{"formula": "WC-type molybdenum mononitride", "sg": "#187", "case": "+1.2% shear, axes [112̄0] and [0001]", "xc": "LDA", "remark": "without LO-TO splitting", "ω_max(Γ) [1/cm]": 543}
{"formula": "Sc₄As₃S", "sg": "#65", "xc": "r2SCAN", "remark": "without LO-TO splitting", "ω_max(Γ) [1/cm]": 288}
{"formula": "magnesium cadmium zinc sulfide (MgCdZn₃S₅)", "sg": "#160", "xc": "r2SCAN", "remark": "without LO-TO splitting", "ω_max(Γ) [1/cm]": 398}
{"formula": "Sc2YGaN4", "sg": "R3m", "xc": "PET-OMat-S (machine-learned potential)", "remark": "without LO-TO splitting", "ω_max(Γ) [1/cm]": 622}
{"formula": "barium lead telluride (BaPbTe₂)", "sg": "#160", "xc": "PET-MAD-S 1.6 (machine-learned potential)", "remark": "without LO-TO splitting", "ω_max(Γ) [1/cm]": 108}
{"formula": "aluminum bismuth oxide (AlBiO₄)", "sg": "#65", "xc": "PBEsol", "remark": "without LO-TO splitting", "ω_max(Γ) [1/cm]": 690}
{"formula": "TiNbMoCu", "sg": "F-43m", "case": "-1% biaxial strain in the (001) plane", "xc": "PBEsol", "remark": "without LO-TO splitting", "ω_max(Γ) [1/cm]": 240}
{"formula": "FeSe", "sg": "P63/mmc", "xc": "MACE-MPA-0 (machine-learned potential)", "remark": "without LO-TO splitting", "ω_max(Γ) [1/cm]": 149}
{"formula": "Y₆As₂PSb₃", "sg": "#12", "xc": "MACE-MPA-0 (machine-learned potential)", "remark": "without LO-TO splitting", "ω_max(Γ) [1/cm]": 231}
{"formula": "AgBiOSe", "sg": "#129", "case": "-3% biaxial strain parallel to (110)", "xc": "r2SCAN", "remark": "without LO-TO splitting", "ω_max(Γ) [1/cm]": 440}
{"formula": "NbSi₅C₆", "sg": "#156", "xc": "PET-OMat-S (machine-learned potential)", "remark": "without LO-TO splitting", "ω_max(Γ) [1/cm]": 866}
{"formula": "Ni-Cu-Sn compound NiCuSn", "sg": "#139", "xc": "LDA", "remark": "without LO-TO splitting", "ω_max(Γ) [1/cm]": 245}
{"formula": "kotulskite (palladium monotelluride)", "case": "-2.25% strain along the [0001] axis, no transverse cell relaxation", "xc": "HSE06", "remark": "without LO-TO splitting", "ω_max(Γ) [1/cm]": 204}
{"formula": "CaLaIn4", "sg": "Imm2", "xc": "r2SCAN", "remark": "without LO-TO splitting", "ω_max(Γ) [1/cm]": 159}
{"formula": "Zn-Zr-Sn compound ZnZr₂Sn", "sg": "#139", "xc": "HSE06", "remark": "without LO-TO splitting", "ω_max(Γ) [1/cm]": 224}
{"formula": "Al2WO6", "sg": "P-31m", "xc": "PBEsol", "remark": "without LO-TO splitting", "ω_max(Γ) [1/cm]": 860}
{"formula": "W-Ni compound W₄Ni₃", "sg": "#191", "xc": "PET-OMat-S (machine-learned potential)", "remark": "without LO-TO splitting", "ω_max(Γ) [1/cm]": 380}
{"formula": "LiSnAs", "sg": "P3m1", "xc": "rev-vdW-DF2", "remark": "without LO-TO splitting", "ω_max(Γ) [1/cm]": 233}
{"formula": "Cd5SSe4", "sg": "I-4m2", "xc": "r2SCAN", "remark": "without LO-TO splitting", "ω_max(Γ) [1/cm]": 261}
{"formula": "Sc₂TeS", "sg": "#194", "xc": "BEEF-vdW", "remark": "without LO-TO splitting", "ω_max(Γ) [1/cm]": 326}
{"formula": "Hg₄ZnSeTe₄", "sg": "#160", "xc": "N12", "remark": "without LO-TO splitting", "ω_max(Γ) [1/cm]": 176}
{"formula": "Sm-Ir-Pt compound SmIrPt", "sg": "#74", "case": "lattice parameters set to LaIrPt values", "xc": "SevenNet-l3i5 (machine-learned potential)", "remark": "without LO-TO splitting", "ω_max(Γ) [1/cm]": 184}
{"formula": "MgHf2Sn", "sg": "P4/mmm", "xc": "PET-MAD-S 1.6 (machine-learned potential)", "remark": "without LO-TO splitting", "ω_max(Γ) [1/cm]": 271}
{"formula": "Y-Pd-Ag compound Y₃PdAg₂", "sg": "#123", "case": "under an applied pressure of 1 GPa", "xc": "r2SCAN", "remark": "without LO-TO splitting", "ω_max(Γ) [1/cm]": 163}